First-principles data

## dimerized Si(100) slab (2×1 reconstruction, one terminal H per dimer atom), band of the N-C stretch of CH2 bonded to C and N (mixed with the C-C stretch of CH3 bonded to C; the lower in wavenumber of 2 such; one mode per cell) at the reacting site after the step Si-H* + Hf(NEt2)4 → Si-Hf(NEt2)3* + HNEt2, in-plane cell area of 1.2 nm²
PBEsol results
remark: the product may have lower forms
harmonic vibrational frequency: 858 1/cm

## Ru2Al3 (I4/mmm), Mo on Al's site, the lowest of the inequivalent sites
r2SCAN results
net Bader charge of molybdenum: 0.83 e
Mo site moment, m(Mo): 0 Bohr magnetons
Ω_rel: 2.9 Å3
shortest Mo-Ru interatomic distance: 2.64 angstrom
shortest Mo-Al interatomic distance: 2.84 angstrom

## PdAl (P213), interstitial O next to a vacancy of Al
r2SCAN results
remark: not checked against measurements; a lower pair with a displaced host atom isn't counted; only metastable, as the same atoms are lower as a pair
defect formation energy relative to the lowest-energy O site at the Pd-rich limit where a native defect becomes spontaneous: 0.59 eV
defect formation energy relative to the lowest-energy O site at the Al-rich limit where a native defect becomes spontaneous: 3.08 eV
relative formation energy of O (most stable site = 0) at chemical potentials midway between the two limits: 1.50 eV

## gallium antimonide GaSb (F4̄3m), Cd_Ga substitutional defect at a 90° Shockley partial with Sb core, Burgers vector 1/6⟨112⟩, line along ⟨110⟩, glide plane (111), core structure: glide set, with the double-period reconstruction, one defect per 17.3 Å of line
HSE06 on r2SCAN geometries results
remark: not checked against measurements; an electronic state is unsure
equilibrium charge state q at the dislocation core for EF = E_VBM + Eg/2: -1 e
equilibrium charge state q in the bulk for EF = E_VBM + Eg/2: -1 e